Simulation summary

| crystal | system | theory | remark | result |
|---|---|---|---|---|
| bare Cu(111) surface | ordered monolayer of the carboxylic acid C13H10O2 (R-COOH → RCOO* + ½ H2, R = biphenyl-4-yl), 4.55 molecules per nm², 2 per cell | optB88-vdW on rev-vdW-DF2 geometries | not checked against measurements | per-molecule reaction energy ΔEr (from the uncoated surface and gaseous reactant, ΔEr < 0 favorable) -1.66 eV |
| reaction MoF5* + SiI3* → MoF4* + SiFI3* on the Si-terminated tetragonal MoSi2(112) surface | - | optB88-vdW//rev-vdW-DF2 | this method puts whole depositions too far uphill; an adsorbate has partly split | reaction energy E_rxn, non-interacting separate adsorbates -0.62 eV |
| amorphous In-Ga-Zn oxide (In:Ga:Zn = 5:1:3) | O atom (neighbours Zn at 1.96 Å (which has 4 O), Zn at 2.02 Å (5 O), In at 2.13 Å (6 O), In at 2.16 Å (6 O)), defect-free, quenched sample 2 | LAK ΔSCF on r²SCAN geometries | not checked against measurements; a learned potential made the glass | XPS chemical shift ΔEb of the O 1s level relative to its mean in the defect-free film -0.13 eV |
| pair of neutral Ne atoms in vacuum | lowest electronic state found, the interaction energy over the bare nuclei's repulsion | scalar-relativistic r²SCAN | this method missed its lab check on noble gases' repulsion below 80 eV | screening function at r = 1.4 Å 0.00582; screening function at r = 1.5 Å 0.00391; screening function at r = 1.6 Å 0.00261; screening function at r = 1.8 Å 0.00113; screening function at r = 2 Å 0.000462; screening function at r = 2.2 Å 0.000170 |